Calculated properties

1. second transition state in the aqueous cleavage of the Si-O bond of Si(OH)2-O in the ring Si(OH)2O(Si(OH)2O)3 (a cluster model of SiO2) by HF with H3O⁺, 3 further explicit waters, etchant at 1 mol/L, its parts already together, associative path; at this point: H transfer: ωB97M-V/SMD//B3LYP-D4 Si-O Wiberg bond order (bond to the leaving group) 0.58, intrinsic atomic orbital charge on the central Si 1.94 e, intrinsic atomic orbital charge on the leaving O -1.03 e
2. β-gallium oxide in C2/m, no. 12, Te incorporated on the O sublattice (TeO), ground-state configuration in each charge state: hybrid DFT (HSE06) (remark: not checked against measurements) lowest principal value of the elastic dipole (positive if it expands the crystal) (charge +2, Fermi level at the valence band top) 11.5 eV, middle principal value of the elastic dipole (positive if it expands the crystal) (charge +2, Fermi level at the valence band top) 22.8 eV, highest principal value of the elastic dipole (positive if it expands the crystal) (charge +2, Fermi level at the valence band top) 31.6 eV